Calculated properties

Compound	Space group	System	Method	Remark	Result
gaseous NiF⁺	-	triplet, cation of: nickel monofluoride	ωB97X-D3(BJ)	-	R_Ni–F 1.678 angstrom
Li on Ta's site in amorphous TaN	-	mean over sites	r2SCAN	a learned potential made the glass	QB(Li) 0.88 e; atoms-in-molecules (AIM) volume of Li 3.0 Å3; μ(Li) 0.0 μB; first-neighbour distance of the Li atom 1.96 angstrom
CH₃C(C)CH₃ adsorbed on the Si-terminated TaSi₂(101̄2) surface	-	-	rev-vdW-DF2	-	minimum adsorbate–surface C–Si distance 1.86 angstrom; minimum adsorbate–surface C–Ta distance 2.31 angstrom; max. C-C bond length (adsorbate) 1.53 angstrom
reaction C2H4* → 2 CH2* on Ni-terminated δ-Ni2Si(100) (axes b < a < c)	-	-	optB88-vdW//rev-vdW-DF2	not checked against measurements	ΔEr (each adsorbed species calculated separately) 1.03 eV
In-Zn-O in the amorphous phase (In:Zn at. ratio 1:3)	-	O atom (bonded to 2 In and 2 Zn; 3.45 Å from the defect) at interstitial H (charge -1; as a hydroxyl; nearest metals Zn at 2.2 Å, In at 2.4 Å, Zn at 2.5 Å, In at 2.6 Å and Zn at 2.6 Å)	r2SCAN	such values missed their lab check; a learned potential made the glass; it may ionize in a larger cell; metals trap two of the electrons, and in HSE06 such forms are almost never as stable as charge +1; includes a lasting rearrangement of the glass; the sign means little, as η is near 1	¹⁷O quadrupole coupling constant (C_Q) -3.05 MHz; asymmetry parameter of the nuclear quadrupole interaction 0.94
reaction Rh(EtCp)(chd)(g) + 9/4 CH3CH2OH(g) → Rh(s) + 9/4 CH2CO(g) + 13/2 C2H4(g)	-	chd: 1,3-cyclohexadiene	CCSD(T) with measured sublimation enthalpies	-	change in enthalpy on reaction, ΔH, at 298 K 6.08 eV
amorphous indium gallium zinc oxide with an atomic ratio of In:Ga:Zn = 1:3:6	-	O atom (bonded to 2 Ga and 2 Zn at 1.90 to 2.21 Å), quenched sample no. 4, free of defects	LAK on r2SCAN geometries	such values missed their lab check; a learned potential made the glass	¹⁷O quadrupole coupling constant (C_Q) 3.95 MHz
Ge	Fd-3m	Frank partial of vacancy type, Burgers vector 1/3⟨111⟩, line along ⟨110⟩, fault plane (111), core structure: 5/7 ring, with every atom fourfold, dipole array with cores 17 Å apart	dielectric-dependent r2SCAN hybrid on r2SCAN geometries	the same calculation in HSE06 missed its lab check; the cell has little or no gap, so it may not be converged; an electronic state is unsure	HOMO position above bulk Ev, bulk bandgap 0.59 eV 0.05 eV; LUMO energy above the bulk valence-band edge, with a bulk bandgap of 0.59 eV 0.15 eV
Ru(EtCp)2 adsorbed on Al-terminated RuAl(100) precovered with 14.9 Al per nm²	-	supercell area of 1.61 nm²	rev-vdW-DF2	this method missed its lab check on clean surfaces; the layer is metastable	adsorption energy E_ads (negative = bound) -0.97 eV; change in adsorbate binding energy from the clean surface (positive = weakened, negative = strengthened) -0.22 eV
N_O in low-density a-InGaZnO₄ (5.24 g/cm³)	-	O site originally coordinated by two Ga (1.86, 1.88 Å) and one Zn (2.04 Å), Fermi level at the CBM, referenced to ½N₂ and ½O₂	HSE06	a learned potential made the glass; not checked against measurements, and a related check on crystals missed; one site in one model	energy of formation for charge state +1 5.65 eV; energy of formation for charge state -1 3.64 eV
Fe on Mo's site in free-standing monolayer 2H-MoSe2	-	-	rev-vdW-DF2	not checked against measurements	neutral-defect formation energy versus bcc Fe and bcc Mo 2.42 eV
gas-phase dissociative ionization e⁻ + NMe2Pr → (CH3)2NCHCH2CH3⁺ + H + 2 e⁻	-	parent molecule: N,N-dimethylpropylamine	B2GP-PLYP-D3(BJ)//ωB97X-D3(BJ)	this method's mean absolute error is over its lab check's limit	thermodynamic energy threshold E_thr at 0 K 8.79 eV
wurtzite AlN	P63mc	Si on N's site, charge +2, spin 3/2, about C3v symmetry, nucleus: N with 4 Al at 1.86 to 1.91 Å, 2.94 Å from the atom with the most spin, mean of 3 alike	DD-PBE0 on HSE06 geometries	-	isotropic ¹⁴N hfcc 5.79 MHz; ¹⁴N dipolar HFCC A_dip (A∥ = A_iso + 2A_dip) 1.85 MHz; ¹⁴N quadrupole coupling constant e²qQ/h -0.29 MHz; integrated spin magnetization in the atom's Voronoi volume 0.105 electrons
amorphous SiO₂ with 4.1 OH groups/nm²	-	C atom (in a molecule with no bond to the surface; bonded to 2 H, C and S) of intact adsorbed BuSH, 0.69 nm⁻² coverage	r2SCAN ΔSCF on r2SCAN+rVV10 geometries	not checked against measurements; one small patch, and a learned potential made the glass; the surface is metastable, as it has a lower form	core-level C 1s binding-energy shift (relative to C bonded to 2 H, C and S in gaseous BuSH) 0.02 eV; initial-state part of the C 1s shift (relative to C bonded to 2 H, C and S in gaseous BuSH) 0.75 eV; final-state (screening) part of the C 1s shift (relative to C bonded to 2 H, C and S in gaseous BuSH) -0.73 eV
isolated neutral Ne–Cd atom pair	-	most stable electronic state found, E = 0 for the dissociated atoms	scalar-relativistic CCSD(T)	not checked against measurements	V(r = 0.5 Å) 955.9 eV; V(r = 0.6 Å) 538.5 eV; V(r = 0.7 Å) 321.8 eV; V(r = 0.8 Å) 201.3 eV; V(r = 0.9 Å) 130.7 eV; V(r = 1 Å) 86.59 eV
MgAlSi	Pnma	-	r2SCAN with spin–orbit coupling	not checked against measurements	SF, summed over both spins 20.6 Å⁻²; ⟨vF⟩ 9.85 ×10⁵ m/s; N(EF) 0.250 states/(eV atom)
amorphous Ta₂O₅ with 4.7 OH/nm²	-	reaction [C2H5O]* + Hf(NMe2)4 → NMe2* + [C2H5O]Hf(NMe2)3 (Hf(NMe2)4 = tetrakis(dimethylamido)hafnium) at a full inhibitor layer of ethanol (bound by EtOH + OH* → C2H5O* + H2O; 4.7 per nm²), less one molecule per cell,, surface cell area 1.27 nm²	rev-vdW-DF2//r2SCAN+rVV10	not checked against measurements; in the adsorbed product the ligand only bridges to the surface; one patch of a glass that a learned potential made; the slab has a lower form	reaction energy to the adsorbed products, relative to the separated reactants -1.42 eV
cyclo[CHCHCHCHCHCHCHCH] adsorbed on Cu(111)	-	-	detailed balance with unit sticking on r2SCAN+rVV10//rev-vdW-DF2	the same calculation in rev-vdW-DF2 missed its lab check on binding energies	base-10 logarithm of the desorption rate constant in s⁻¹ at 200 °C -8.9; base-10 logarithm of the desorption rate constant in s⁻¹ at 300 °C -4.3; base-10 logarithm of the desorption rate constant in s⁻¹ at 400 °C -1.1
Al	Fm3̄m	free-standing [100] NW (diameter 1.27 nm), 32 atoms/cell, 300 K, I ∥ wire axis	PBEsol on rescaled r2SCAN geometries	not checked against measurements	ballistic conductance Gb with EF shifted by -0.2 eV 18.1 G₀; ballistic conductance Gb with EF shifted by -0.1 eV 20.9 G₀; ballistic conductance Gb with EF shifted by +0.1 eV 23.2 G₀; ballistic conductance Gb with EF shifted by +0.2 eV 17.8 G₀
monoclinic HfO₂	P2₁/c	Tc dopant on a Hf site, spin-polarized, total moment 0 μB at charge state -3 and 1 μB at charge state -4, not the lowest-energy structure but a metastable one at charge state -3	DD-r2SCAN	one charge is never the lowest (negative U); a lower electronic state was found; the host also self-traps holes; such values missed their lab check	vertical photoluminescence energy for hole capture at charge -4 3.25 eV; vertical photoionization energy for hole emission from charge state -3 5.40 eV
amorphous indium gallium zinc oxide with an atomic ratio of In:Ga:Zn = 3:2:1	-	In atom (neighbours O at 2.08, 2.11, 2.12 and 2.18 Å; nearest metal Zn at 2.96 Å; 2.19 Å from the defect) with the most spin in its sphere at an O vacancy holding one H (charge 0; as H on metal; the missing O was bonded to 1 In, 1 Ga and 1 Zn; nearest metals Zn at 1.9 Å, Ga at 1.9 Å, In at 2.2 Å, Ga at 3.3 Å and Ga at 3.8 Å)	r2SCAN	a learned potential made the glass; this form is never the stable one in HSE06	local s spin magnetization inside the PAW sphere 0.071 electrons; p-orbital spin population in the atom's PAW sphere 0.057 electrons; net spin of d character in the atom's projector augmented-wave sphere 0.010 electrons
SiI2N(C(CH3)(NCH3))(CH3) adsorbed on Ni/Si-terminated NiSi(010) (axes b < a < c)	-	-	RPBE//rev-vdW-DF2	the same calculation in rev-vdW-DF2 missed its lab check	formation energy relative to CH₄(g), NH₃(g), SiH₄(g), HI(g) and H₂(g) 3.32 eV
ZrO₂:Gd (Pca2₁, 18.8% cation-site substitution, 4.69% of O sites vacant for charge balance)	-	zero external stress, random alloy modelled by one Zr₂₆Gd₆O₆₁ SQS	PBEsol	not checked against measurements; the polar phase is strongly distorted; a more distorted form of the stress-free polar phase is lower	unit-cell edge length a 5.239 angstrom; lattice constant b 5.131 angstrom; unit-cell edge c 5.163 angstrom
the reaction SiF* + H* → HF* + Si* on Mo/Si-terminated tetragonal MoSi2(110)	-	-	harmonic transition-state theory on optB88-vdW//rev-vdW-DF2	the same calculation in rev-vdW-DF2 missed its lab check on barriers; a lower path, on which other bonds change too, may exist	log10 k_fwd (s⁻¹ per site, unit coverages) at 200 °C -8.5; log10 k_fwd (s⁻¹ per site, unit coverages) at 300 °C -4.8; log10 k_fwd (s⁻¹ per site, unit coverages) at 400 °C -2.1; log10 of the site-normalized backward rate constant in s⁻¹ at unit coverages, 300 °C 5.3
rutile TiO₂	-	O vacancy defect, charge +1, spin 1/2, about Cs symmetry, nucleus: O with 3 Ti at 1.87 to 2.00 Å, 2.0 Å from the atom with the most spin	HSE06	the defect's images may have set the spin's place; its structure isn't quite that of the measured centre	¹⁷O Fermi contact term 7.09 MHz; A_dip(¹⁷O) (A∥ = A_iso + 2A_dip) -3.30 MHz; integrated spin magnetization in the atom's Voronoi volume 0.014 electrons; integrated s spin density inside the atomic PAW sphere -0.001 electrons; p-orbital spin population in the atom's PAW sphere -0.010 electrons
diamond (C)	-	F on a lattice site, charge +2, spin 1/2, about C3v symmetry, nucleus: F with 1 C at 1.46 Å, part of the defect, 1.95 Å from the atom with the most spin	PBEsol on HSE06 geometries	-	integrated spin magnetization in the atom's Voronoi volume 0.064 electrons
amorphous indium gallium zinc oxide with an atomic ratio of In:Ga:Zn = 4:1:1	-	O atom (bonded to 2 In, 1 Ga and 1 Zn; 2.58 Å from the defect) at interstitial H (charge -1; as H on metal; nearest metals In at 1.8 Å, In at 2.5 Å, In at 2.9 Å, Zn at 3.3 Å and Zn at 3.5 Å)	r2SCAN	such values missed their lab check; a learned potential made the glass; usually not the lowest form at this charge; includes a lasting rearrangement of the glass	¹⁷O quadrupole coupling constant (C_Q) -2.34 MHz; asymmetry parameter of the nuclear quadrupole interaction 0.67
CH2NH adsorbed on Al-terminated Al3Ti(110)	-	-	RPBE//rev-vdW-DF2	the same calculation in rev-vdW-DF2 missed its lab check	adsorption energy E_ads (negative = bound) -0.81 eV; formation energy E_f with respect to gaseous CH₄, NH₃ and H₂ 1.64 eV
near-interfacial oxygen vacancy in the SiO₂/Si(111) system	-	in a-SiO₂ 5.6 Å from interface 2, at a site bound to 2 Si, Fermi energy at the Si valence-band edge, against the isolated O₂ molecule	HSE06	one site in one model; not checked against measurements	formation energy for a defect charge of +2 7.74 eV; formation energy for a defect charge of +1 7.60 eV; formation energy for a defect charge of 0 5.24 eV
gaseous AlH2(PH3)	-	name: dihydrido(phosphine)aluminium	binary-encounter-Bethe (BEB) theory on Hartree-Fock orbitals with an ωB97M-V threshold	not checked against measurements	total electron ionization cross section at 50 eV 9.51 Å²; total electron ionization cross section at 70 eV 9.27 Å²; total electron ionization cross section at 100 eV 8.40 Å²; total electron ionization cross section at 200 eV 6.03 Å²; total electron ionization cross section at 500 eV 3.28 Å²; total electron ionization cross section at 1000 eV 1.93 Å²
HCl-adsorbed a-Al₂O₃ (7.2 HCl/nm², initially bare surface)	-	removal of one surface atom as H2O(g), 1.11 nm² supercell	r2SCAN+rVV10	not checked against measurements; a rebuilt layer, which a real surface needn't reach; an upper bound; one patch of a glass that a learned potential made	E_removal (easiest site found, any ligands from the surface) 1.47 eV
isolated neutral O–Y atom pair	-	lowest-energy state found, classical scattering from the repulsive branch, as a function of c.m. collision energy	scalar-relativistic CCSD(T)	not checked against measurements	momentum-transfer cross section at 100 eV 2.58 Å²; momentum-transfer cross section at 300 eV 1.60 Å²; momentum-transfer cross section at 1000 eV 0.781 Å²